Calculated properties

crystal	symmetry	case	functional	result
Ca3FeN3 (calcium iron nitride)	Cmcm	-	r2SCAN	average volume per atom 15.2 A^3/atom
Zn-Al compound Zn3Al	R-3m	(11-20) surface plane, 8.4 Å film	TM	calculated bandgap 0.00 eV